HSEsol predicts that a Ti3MoGa2(110) slab (P4/mmm) (6.8 Å slab) has a density of states within about 0.2 eV of the Fermi level of 0.734 states/eV per atom.
r2SCAN+SOC predicts that a neutral Y vacancy (12-fold site) in Y2Pd5Si2 (P4/mmm) (36-atom cell) has a density of states within about 0.4 eV of the Fermi level of 0.431 states/eV per atom.
DFT (r2SCAN) gives Zn substituting for Pt in filled skutterudite ThPt4Ge12 (on 1 of 8 sublattice sites) a density of states within about 0.4 eV of the Fermi level of 0.369 states/eV per atom.
hybrid DFT (HSE06) gives Tl substituting for Ga (site 2 of 3) in Ag3Ga2AlSe6 (I-4) (on 1 of 4 sublattice sites) a theoretical widest gap near the Fermi level of 1.308 eV and a theoretical gap between filled and empty levels of 1.308 eV.
DFT (r2SCAN) gives a (010) film of Ru3Ga2Al (about 13 Å thick ({110} on the underlying cubic axes), with In for the outermost Ga) a density of states within about 0.2 eV of the Fermi level of 0.929 states/eV per atom.
DFT (LDA) predicts that an isolated sheet of ZrTiSe2Te2 (P2/m) (number of layers: 1) has a density of states within about 0.2 eV of the Fermi level of 0.316 states/eV per atom.
DFT (r2SCAN) predicts that a neutral Mo-on-Pt antisite defect (site 5 of 5) in MoCoPt14 (P4/mmm) (32 atoms per supercell) has a density of states within about 0.4 eV of the Fermi level of 0.932 states/eV per atom, a spin polarisation near the Fermi level of -3.27 %, a net spin moment of the cell of 6.872 μB and a largest spin moment on one atom of 2.347 μB.
hybrid DFT (HSE06) gives RbGdSe2 (R-3m) a largest spin moment on one atom of 6.871 μB.
optPBE-vdW gives PrNiGe2 (Cmcm) (remark: doubtful) a density of states within about 0.2 eV of the Fermi level of 2.633 states/eV per atom.
LAK predicts that a neutral Al vacancy in ScAl2P3 (P-6m2) (24-atom supercell, elemental reference states) (remark: doubtful: it includes the strain energy of another functional's geometry) has a formation energy of 3.5 eV.
rVV10 gives an isolated sheet of SnZnS2 (Cm) (2L) a cleavage energy of 0.5 J/m².
DFT-PBEsol gives a neutral Nb vacancy in Ti2NbPd (P4/mmm) (32-atom supercell, elemental reference states) a formation energy of 2.6 eV.
DFT (r2SCAN) gives P substituting for C in Mn2ZnC (R-3m) (1 in 7) (remark: doubtful) a net spin moment of the cell of 35.17 μB.
DFT (r2SCAN) gives a Pd2Au2Cu(110) slab (C2/m) (14.1 Å slab) a surface energy of 1.5 J/m².
DFT-PBEsol predicts that CsNa2TaSe3S (Cm) has a mean electronic relative permittivity of 4.348 and a long-wavelength refractive index (mean over directions) of 2.085.
DFT (LDA) predicts that the (110) surface of Cs2RbAsF6 (Fm-3m) (13.3 Å film) has an ionization energy of 5.5 eV.